Formula; Symmetry; System; Method; Result; expt.
GaB3N4; Imm2; -; r²SCAN+D3(BJ); "cell parameter a 2.645 Å; b-axis length 13.30 Å; unit-cell parameter c 4.741 Å; ρ 3.149 g cm⁻³; average distance from each atom to its closest neighbor 1.501 Å"; -
Zr3Ru2Pt; P4/mmm; +3% biaxial strain parallel to (001); DFT (r2SCAN); "cell parameter a 3.347 Å; unit-cell parameter c 9.640 Å; ρ 10.32 g cm⁻³; average distance from each atom to its closest neighbor 2.851 Å; shortest Pt nearest-neighbour distance 2.878 Å; longest Pt bond length in the first coordination shell 3.347 Å"; -
AlB2-type CrB2; P6/mmm; -1% biaxial strain parallel to (0001); DFT (PBEsol); "cell parameter a 2.923 Å; unit-cell parameter c 2.979 Å; ρ 5.544 g cm⁻³; average distance from each atom to its closest neighbor 1.876 Å; shortest Cr nearest-neighbour distance 2.251 Å; longest Cr bond length in the first coordination shell 2.251 Å"; "unstrained CrB2 (P6/mmm): density 5.2 g/cm³; unstrained CrB2 (hexagonal, P6/mmm): a = 2.97, c = 3.07 Å"
RaCrS2; P4/nmm; +1.5% biaxial strain in the (001) plane; DFT (PBEsol); "cell parameter a 4.667 Å; unit-cell parameter c 9.051 Å; ρ 5.765 g cm⁻³; average distance from each atom to its closest neighbor 2.585 Å; shortest Ra nearest-neighbour distance 3.164 Å; longest Ra bond length in the first coordination shell 3.868 Å"; -
MnFeCo3Ni3; Cccm; -2% biaxial strain in the (001) plane; DFT (r2SCAN); "cell parameter a 6.753 Å; b-axis length 7.080 Å; unit-cell parameter c 7.377 Å; ρ 8.732 g cm⁻³; average distance from each atom to its closest neighbor 2.433 Å; shortest Fe nearest-neighbour distance 2.446 Å"; -
Mn2HfZr2S8; C2/m; -; DFT (PBEsol); "cell parameter a 11.64 Å; b-axis length 7.171 Å; unit-cell parameter c 6.315 Å; ρ 4.595 g cm⁻³; average distance from each atom to its closest neighbor 2.440 Å; angle between the a and c axes of the conventional cell 94.10 deg"; -
CHCl3; P63; under 3 GPa; HSE06+D3; "cell parameter a 5.713 Å; unit-cell parameter c 6.202 Å; ρ 2.262 g cm⁻³; average distance from each atom to its closest neighbor 1.480 Å; d_avg (Cl site to first-shell neighbours) 1.745 Å"; -
MnFeCo2Ni; Fmm2; +1.2% biaxial strain parallel to (001); DFT (PBEsol); "cell parameter a 2.827 Å; b-axis length 3.932 Å; unit-cell parameter c 19.41 Å; ρ 8.846 g cm⁻³; average distance from each atom to its closest neighbor 2.396 Å; shortest Co nearest-neighbour distance 2.391 Å"; -
C4H9PO4S; Pc; uniaxial strain ε = +2% along [001]; r²SCAN+D3(BJ); "cell parameter a 7.115 Å; b-axis length 5.042 Å; unit-cell parameter c 13.31 Å; ρ 1.504 g cm⁻³; average distance from each atom to its closest neighbor 1.246 Å; shortest S nearest-neighbour distance 1.798 Å"; -
CsCdCl2Br; P4/mmm; -; hybrid DFT (HSE06); "cell parameter a 5.299 Å; unit-cell parameter c 5.559 Å; ρ 4.214 g cm⁻³; average distance from each atom to its closest neighbor 2.895 Å"; -
InAl3B2N6; P3m1; under 10 GPa; DFT (r2SCAN); "cell parameter a 2.961 Å; unit-cell parameter c 14.71 Å; ρ 4.479 g cm⁻³; average distance from each atom to its closest neighbor 1.723 Å; mean bond length between the In site and its 4 nearest neighbours 2.043 Å"; -
P4SeO7; P-1; under 8 GPa; rev-vdW-DF2; "cell parameter a 6.042 Å; b-axis length 6.731 Å; unit-cell parameter c 7.522 Å; ρ 3.557 g cm⁻³; average distance from each atom to its closest neighbor 1.618 Å; shortest O nearest-neighbour distance 1.464 Å"; -
Ir2NiCuAl2; P4mm; uniaxial strain ε = -1.2% along [110]; DFT (r2SCAN); "cell parameter a 2.953 Å; unit-cell parameter c 17.39 Å; ρ 12.28 g cm⁻³; average distance from each atom to its closest neighbor 2.503 Å; shortest Ni nearest-neighbour distance 2.439 Å; longest Ni bond length in the first coordination shell 2.953 Å"; -
LaNiAs2; P4/nmm; +1% biaxial strain parallel to (001); DFT (r2SCAN); "cell parameter a 4.054 Å; unit-cell parameter c 10.02 Å; ρ 7.007 g cm⁻³; average distance from each atom to its closest neighbor 2.690 Å; shortest La nearest-neighbour distance 3.167 Å; longest La bond length in the first coordination shell 3.279 Å"; -
CaRh3Ge2; P6/mmm; uniaxial strain ε = -2% along [0001]; DFT (r2SCAN); "cell parameter a 5.677 Å; unit-cell parameter c 3.642 Å; ρ 8.071 g cm⁻³; average distance from each atom to its closest neighbor 2.588 Å; shortest Ca nearest-neighbour distance 3.278 Å; longest Ca bond length in the first coordination shell 3.642 Å"; -
Rb3KCu2Sb2; Pm; uniaxial strain ε = -3.6% along [100]; DFT (r2SCAN); "cell parameter a 6.306 Å; b-axis length 6.505 Å; unit-cell parameter c 7.221 Å; ρ 3.932 g cm⁻³; average distance from each atom to its closest neighbor 3.051 Å; shortest K nearest-neighbour distance 3.622 Å"; -